First-principles data

DFT (LDA) gives the (001) facet of C11b moly disilicide (15.6 Å thin film) a mean distance to the nearest neighbour of 2.541 Å, a distance between the film's outermost nuclei of 14.05 Å and a shortest distance between two atoms of 2.483 Å. DFT-PBE gives a (11-20) film of Al4C2Si (about 7 Å thick (on the ordered crystal's own axes), with Ge for the outermost Si) a mean distance to the nearest neighbour of 2.040 Å, a height between the outermost atoms of 6.606 Å and a distance from a replaced site to the nearest atom of the rest of the film of 2.472 Å.